According to r²SCAN, GaGeBi (space group R-3m) has a lowest zone-centre optic mode frequency (negative when imaginary) of 31.38 cm-1.
According to PBEsol, ordered Hg0.2Mg0.8S0.2Se0.8 (space group R3m) has a lowest zone-centre optic mode frequency (negative when imaginary) of 21.61 cm-1.
At the r2SCAN+D4 level, orthorhombic LaGaO3 (space group Pnma) shows a lowest zone-centre optic mode frequency (negative when imaginary) of 64.35 cm-1, a relative permittivity εr (electronic contribution, averaged over directions) of 4.627 and a zero-frequency electronic refractive index (directional average) of 2.151.
At the HSE06 level, F3 O3 Rb3 W1 (space group R3) shows a lowest zone-centre optic mode frequency (negative when imaginary) of 54.79 cm-1.
At the r²SCAN level, ordered Ta2Si0.75Ge0.25 (space group P422) shows a lowest zone-centre optic mode frequency (negative when imaginary) of 101.2 cm-1.
At the PET-OMat-S (machine-learned potential) level, Ga1 In1 Mn1 Te4 (space group I-4) (remark: not the ground state) shows a lowest zone-centre optic mode frequency (negative when imaginary) of 47.69 cm-1.
According to r²SCAN, BeCd3S4 (space group P-43m) (+1% biaxial strain in the (001) plane, other dimensions held) has a lowest zone-centre optic mode frequency (negative when imaginary) of 58.12 cm-1, a relative permittivity εr (electronic contribution, averaged over directions) of 5.426, a zero-frequency electronic refractive index (directional average) of 2.329 and a birefringence (ne − no) of -0.007.
At the PBEsol level, Pb6CdTe7 (space group I4/mmm) shows a lowest zone-centre optic mode frequency (negative when imaginary) of -41.90 cm-1.